Computed values

Q: What does ωB97M-V/SMD//B3LYP-D4 with 12 explicit outer waters give for the aqueous half-reaction [Fe(C4H4O6)(H2O)4]⁺ + e⁻ ⇌ [Fe(C4H4O6)(H2O)3] + H2O (ligand, in any protonation state: L-tartrate) (remark: the method's mean absolute error on like measurements is 0.19 V)?
A: The E° vs SHE is 0.92 V.